crystal; space group; case; theory; remark; E_surf [J/m^2]
Zr₇Hf₂Mg₃Li₁₂N₁₈ (1 1 1) surface; #12; -; r2SCAN; -; 1.95
BiRb₃O (3 3 1̄) surface; #8; -; r²SCAN+rVV10; may be polar; 0.33
Ti₂Ge₂F₁₅ (101̄0) surface; #143; -; r²SCAN+U+rVV10; -; 0.13
AlCoFe₃Si₃ (112̄3) surface; #146; -; r2SCAN; -; 2.08
V₂Zr₃Si₃C (112̄0) surface; #193; -; PBEsol; -; 2.44
MnPtSb; F-43m; (111) surface; r2SCAN; -; 1.11
Ga₂Y₄O₉ (0 1 0) surface; #14; -; r2SCAN; -; 1.18
Zn₃CuPt₉Ni₂Sc (2 0 1) surface; #47; -; r2SCAN; -; 1.84
Ca₂BaH₅F (112̄0) surface; #189; -; r2SCAN; -; 0.54
ZrCu₂Sr₂Se₅ (1 0 1̄) surface; #12; -; r2SCAN; -; 0.27
AlSO₄F (1 1 0) surface; #2; -; r2SCAN; -; 0.60
orthorhombic antiperovskite Ca₃AsN (0 0 1) surface; -; -; r²SCAN+rVV10; may be polar; 1.23
BaSr3Ge2; P21/m; (10-2) surface; r2SCAN; -; 0.61
As4S3; Pnma; (001) surface; r²SCAN+rVV10; -; 0.19
Rh₄ZrSc₃SbTe₃ (2 1 0) surface; #215; -; r2SCAN; may be polar; 1.37
silver antimonate (1 0 1) surface; #51; -; r2SCAN; may be polar; 1.03
LiSiB (0001) surface; #186; -; r2SCAN; may be polar; 1.62
Os₂Re₃Ta₄Lu (0001) surface; #166; -; r2SCAN; -; 2.55
NiAs-type rhodium monotelluride (112̄0) surface; -; -; r²SCAN+rVV10; -; 0.69
silver iodide (101̄1) surface; #164; -; r²SCAN+rVV10; -; 0.21
Al3VO6; P-1; (11-1) surface; r²SCAN+U; -; 1.70
Na2Ag2GaAl3O8; P1; (01-1) surface; r2SCAN; may be polar; 1.29
Zn₄Sr₄Ge₁₉ (3 1 0) surface; #217; -; r2SCAN; -; 0.83
Pt₂Pd₃Ni (1 0 0) surface; #123; -; r2SCAN; -; 1.99
Al₁₀GaZn₈KS₂₄ (0 1 0) surface; #1; -; r2SCAN; may be polar; 0.67
BaBiO2(NO3); Cm; (131) surface; r2SCAN; -; 0.41
Sr₂P₇Br (3 1 0) surface; #198; -; r2SCAN; perhaps lowered by a distortion; 0.33
Ti₁₂Zn₅LiO₃₀ (1 3 0) surface; #8; -; r2SCAN; may be polar; 0.85
Zr₅N₆ (0001) surface; #164; -; r2SCAN; -; 0.63
RuSrSi₂ (0 1 0) surface; #63; -; r2SCAN; -; 0.86
Mg₃Se₂S (1 3 3̄) surface; #9; -; r2SCAN; -; 0.58
CsBO2; R-3c; (11-20) surface; r2SCAN; -; 0.32